Calculated properties

Calculations on gaseous W(iPr)F5 (name: pentafluoro(isopropyl)tungsten) with G0W0@ωB97X-D3(BJ)//ωB97X-D3(BJ) (remark: not checked against measurements) yield a binding energy of occupied level 1 (counted from the highest, with levels of like energy grouped) of 10.8 eV, a binding energy of occupied level 2 (counted from the highest, with levels of like energy grouped) of 13.1 eV, a binding energy of occupied level 3 (counted from the highest, with levels of like energy grouped) of 14.3 eV, a binding energy of occupied level 4 (counted from the highest, with levels of like energy grouped) of 14.4 eV, a binding energy of occupied level 5 (counted from the highest, with levels of like energy grouped) of 14.6 eV and a binding energy of occupied level 6 (counted from the highest, with levels of like energy grouped) of 14.8 eV.
With r2SCAN on HSE06 geometries, we obtain for the Cl_O–Y_Zr complex in baddeleyite (ZrO2) (charge -1, spin 1/2, on the O site with 3 Zr at a mean 2.09 Å, about C1 symmetry, nucleus: O with 4 Zr at 2.15 to 2.29 Å, 3.76 Å from the atom with the most spin) a quadrupole coupling eQVzz/h of ¹⁷O of -0.41 MHz and a net spin on the atom (in its Voronoi cell) of 0.023 electrons.
With PBEsol at r2SCAN's lattice, we obtain for the N_P–V_P complex in indium phosphide (InP) (charge +1, C1 symmetry, local vibrational mode: the highest of 3, mainly a stretch of In-N) (remark: the structure may be metastable in r2SCAN) a harmonic wavenumber (64-site cell, one k-point) of 481 cm-1.
With HSE06 (relaxed in HSE06), we obtain for an interstitial H2O (molecular or as 2 OH) in a-In-Ga-Zn-O with In:Ga:Zn = 1:4:1 (averaged over sites neighbouring voids) (remark: a learned potential made the glass; not checked against measurements, and a related check on crystals missed) an energy as two hydroxyls less that as the whole molecule of -0.30 eV.
Calculations on the reaction Rh(EtCp)(CO)2* → Rh(EtCp)(CO)* + CO* on Rh(111) precovered with 1.3 (EtCp) per nm² (1.57 nm² cell) with RPBE//rev-vdW-DF2 (remark: the clean surface's value is doubtful) yield an energy of the transition state less that on the clean surface, both relative to the gas of 0.45 eV.
Calculations on Sr/Nb co-doped tetragonal HfO2 (P42/nmc) with 3.12% Sr and 6.25% Nb on the cation sites (cell and ions relaxed to zero stress, single Hf29Nb2SrO64 SQS cell) with r2SCAN+rVV10 (remark: the tetragonal cell is distorted, and is tetragonal only on average) yield a volume per cation site of 33.28 Å³.
Calculations on the reaction Cu(hfac)(cod)(g) + 3/2 [Al(CH3)2Cl]2(g) + 10 H2(g) → CuAl(s) + 2 Al(CH3)3(g) + cod(g) + CH3CCH(g) + C2H4(g) + 3 HCl(g) + 2 H2O(g) + 6 HF(g) (cod: 1,5-cyclooctadiene, hfac: hexafluoroacetylacetonate) with rev-vdW-DF2 (remark: this method missed its lab check, putting depositions too far uphill) yield an electronic reaction energy of 2.49 eV, a reaction free energy with each gas at 1 bar (200 °C) of -0.37 eV, a reaction free energy with each gas at 1 bar (300 °C) of -1.17 eV and a reaction free energy with each gas at 1 bar (400 °C) of -1.93 eV.
Calculations on one impact of a neutral 25 eV Br atom on bare m-HfO2(-111) surface (θ = 0°, aim point 0.1 Å from the topmost Hf atom, impact parameters 1.69 Å to O at the top and 0.10 Å to Hf at 0.9 Å below the top, T = 0 K) with PBEsol molecular dynamics (remark: not checked against measurements; one trajectory, not a mean) yield a greatest depth of the Br (below the host's highest atom, negative above it) of -0.63 Å and a greatest recoil energy of any of the slab's atoms of 17.46 eV.
Calculations on migration of the Ge interstitial in tungsten nitride (WN) [Pm-3m, no. 221] with RPBE on r2SCAN geometries (remark: not checked against measurements) yield a migration barrier (in all three dimensions) of 4.61 eV and a solution energy at the highest saddle (against bulk Ge) of 7.46 eV.
With LAK on r2SCAN geometries, we obtain for the P6₃mc phase of GaN with 1.39% of its gallium atoms replaced by zirconium (6.1×10²⁰ cm⁻³) (neutral dopants arranged periodically, fixed undoped r2SCAN cell, without spin-orbit interaction) (remark: the same calculation in HSE06 missed its lab check) a Fermi level above the valence band edge of 3.647 eV, a rise of the absorption edge of 1.069 eV, an optical effective mass of the electrons of 0.381 m_e and a unscreened plasma energy of 1.49 eV.
Calculations on the V_Ga(H)_2 defect near the interface of an Al2O3 overlayer on GaN(0001) (0.8 Å deep in GaN, interface 1, Ga-face (0001) GaN/Al2O3) with HSE06 (remark: one site in one model; the defect moves or rebonds away from this site; includes a wider rearrangement of the stack; not checked against measurements) yield a binding energy (positive if bound) relative to 2 free H atoms (charge +4 before and after) of 7.63 eV, a binding energy (positive if bound) relative to 2 free H atoms (charge +3 before and after) of 7.18 eV, a binding energy (positive if bound) relative to 2 free H atoms (charge +2 before and after) of 7.56 eV, a binding energy (positive if bound) relative to 2 free H atoms (Fermi level at the VBM of GaN) of 8.16 eV and a binding energy (positive if bound) relative to 2 free H atoms (Fermi level at mid-gap of GaN) of 9.58 eV.
With LC-ωPBE-D3(BJ)/SMD//B3LYP-D4, we obtain for Si–N bond cleavage by F⁻ in the silicon nitride cluster model Si(NH2)3-NH2 in aqueous solution (2 extra explicit H2O, [etchant] = 1 M, associative pathway) (remark: this method missed its lab check) a Gibbs energy of the product complex relative to the separated reactants (25 °C) of 7.0 kJ/mol.